Simulation summary

## tetragonal calcium cadmium zinc telluride CaCd₂ZnTe₄ in I4̄, No. 82
MS-B86bl results
hole conductivity effective mass (directional harmonic mean): 0.400 mₑ

## PtTiNb2S8 in P3m1, +2.4% biaxial strain in the (0001) plane
HSE06+D3(BJ) results
volume per atom: 18.5 Å³ per atom

## hexagonal zinc phosphide ZnP₂ in P6₃/mmc, No. 194, in the HgP₂ lattice
DFT-HSE06 results
remark: doubtful: it relaxed to a cell whose proportions differ from the given one's by over 8%; without LO-TO splitting
highest optical phonon frequency at Γ: 541 cm⁻¹

## tetragonal Mn₂InGa intermetallic in P4/mmm, No. 123
rev-vdW-DF2 results
density of states N(E) averaged over approximately E_F ± 0.2 eV: 0.477 states/eV per atom
⟨v_F⟩: 3.969 10⁵ m/s
spin polarisation of the electronic states near the Fermi level: -23.79 %
maximum spin magnetic moment on a single atom: 2.517 μB

## tetragonal silver zinc titanium telluride Ag₂ZnTiTe₄ in I4̄, No. 82
DFT-HSE06 results
calculated smallest direct gap: 1.697 eV

## rhombohedral silver platinum fluoride Ag₂PtF₆ in R3̄, No. 148, +2.25% shear deformation between [11̄00] and [0001]
DD-r2SCANH results
calculated smallest direct gap: 6.223 eV

## monoclinic barium strontium tin sulfide Ba₃Sr₂SnS₆ in C2, No. 5
DFT-HSE06 results
remark: doubtful
average electron effective mass: 0.46 mₑ

## La2Mn2O3Se2 in I4/mmm
DFT-HSE06 results
volume per atom: 18.1 Å³ per atom

## rhombohedral hafnium mercury telluride HfHgTe₂ in R3̄m, No. 166
SCAN results
formation energy from the elements: -0.59 eV atom⁻¹

## Ba4Tl3InBi4 in Cm
DFT (LDA) results
remark: doubtful: it includes the strain energy of another functional's geometry
formation energy from the elements: -0.61 eV atom⁻¹

## orthorhombic mercury phosphide HgP₂ in Pna2₁, No. 33, +1.5% uniaxial deformation along [001], cell otherwise fixed
DFT-HSE06 results
calculated smallest direct gap: 2.021 eV

## hexagonal Lu₄SnN₂S in P6̄m2, No. 187
PET-MAD-S 1.6 (machine-learned potential) results
Hill-averaged shear modulus G_H: 78.61 GPa
Young's modulus (Voigt–Reuss–Hill average): 191.7 GPa
elastic modulus C11: 208.1 GPa
elastic modulus C12: 65.45 GPa
elastic modulus C13: 64.74 GPa
elastic modulus C33: 219.1 GPa

## hexagonal lithium gold carbide LiAuC₂ in P6̄m2, No. 187
SOGGA results
min. optical phonon freq. at Γ (imag. as negative): 130.4 cm⁻¹

## rhombohedral Sr₂RuGa intermetallic in R3m, No. 160, -1.5% (0001) biaxial strain
DFT-PBEsol results
volume per atom: 31.1 Å³ per atom

## tetragonal barium gold magnesium silicide BaAuMg₂Si in I4mm, No. 107
DFT-r2SCAN results
resistivity ρ at 300 K: 18.7 μΩ·cm

## M'-type GdTaO₄, +1.5% shear deformation between [010] and [100]
OFR2 results
maximum spin magnetic moment on a single atom: 6.649 μB

## RaPdI6 in R-3m
PET-MAD-S 1.6 (machine-learned potential) results
elastic modulus C44: 10.39 GPa
VRH Poisson's ratio: 0.305
polycrystalline P-wave velocity: 2.274 km s⁻¹
shear sound speed (polycrystalline): 1.205 km s⁻¹
Debye temperature derived from elastic moduli: 118.2 K

## cubic manganese zinc carbide Mn₃ZnC in Pm3̄m, No. 221
DFT-HSE06 results
net spin moment: 2.20 μB per atom
experiment: saturation moment per atom 0.948 μB (perovskite, printed per Mn atom)

## monoclinic AgAlSSe in Pm, No. 6
r2SCAN+D3(BJ) results
density ρ: 4.622 g/cm^3
mean nearest-neighbour (NN) spacing: 2.366 angstrom
a-axis length: 6.867 angstrom
b-axis lattice constant: 3.734 angstrom
c lattice constant: 6.918 angstrom
conventional unit cell angle β: 95.11 °

## tetragonal TaSbO₅ in P4/n, No. 85
r2SCAN+D3(BJ) results
min. optical phonon freq. at Γ (imag. as negative): 62.92 cm⁻¹
ε_∞ (isotropic average): 4.371
long-wavelength index of refraction (isotropic average): 2.091
birefringence (n_e − n_o): 0.023

## triclinic manganese vanadium sulfide MnV₂S₄ in P1̄, No. 2
DFT-PBEsol results
remark: not the ground state; doubtful
volume per atom: 14.4 Å³ per atom

## MgTe in F-43m
AFQMC results
atomization energy per atom: 3.053 eV atom⁻¹
experiment: MgTe (phase not stated): cohesive energy 132 kcal/mol (four-coordinate structure)

## orthorhombic AuS₂Cl in C222₁, No. 20
r2SCAN+D4 results
remark: doubtful
static dielectric constant ε_0: 9.5

## rhombohedral lithium iridium selenide LiIrSe₂ in R3̄m, No. 166, under biaxial strain of +3% in the (112̄0) plane, other dimensions fixed
DFT-PBEsol results
calculated energy gap: 0.59 eV

## Ga2AsSb in R-3m, on the lattice of Al2AsSb
DFT-HSE06 results
density of states N(E) averaged over approximately E_F ± 0.2 eV: 0.375 states/eV per atom
⟨v_F⟩: 10.86 10⁵ m/s

## ZnMg3S3Se in R3m, on the lattice of CdMg3S3Se
DFT-r2SCAN results
mean nearest-neighbour (NN) spacing: 2.472 angstrom
average of the 4 shortest interatomic distances from the Zn site: 2.447 angstrom

## Sr2Ga2O5 in C2/m
DFT-r2SCAN results
calculated energy gap: 3.30 eV

## Zr2Cu2Si2AsP in P4mm
DFT-r2SCAN results
resistivity ρ at 300 K: 17.0 μΩ·cm

## cubic VNi₂Al intermetallic in Fm3̄m, No. 225
PET-OMat-S (machine-learned potential) results
volume per atom: 12.1 Å³ per atom

## trigonal CsGeSbBr₆ in P312, No. 149
MACE-MPA-0 (machine-learned potential) results
formation energy from the elements: -1.06 eV atom⁻¹

## rhombohedral RbB₂NbO₆ in R3̄, No. 148
evGW0@r2SCAN results
calculated energy gap: 4.64 eV

## tetragonal cobalt iridium silicide Co₂IrSi₃ in P4/mmm, No. 123, in the Ru₂IrSi₃ lattice
LDA (VWN) results
density of states N(E) averaged over approximately E_F ± 0.2 eV: 0.988 states/eV per atom
spin polarisation of the electronic states near the Fermi level: -29.58 %
maximum spin magnetic moment on a single atom: 0.364 μB